## jadeite-type NaAlGe2O6 (C2/c, monoclinic)
G0W0 with the Bethe-Salpeter equation (from r2SCAN) results
remark: estimated for the indirect exciton, with the direct one at 6.31 eV
computed optical gap by G0W0 and the Bethe-Salpeter equation: 6.05 eV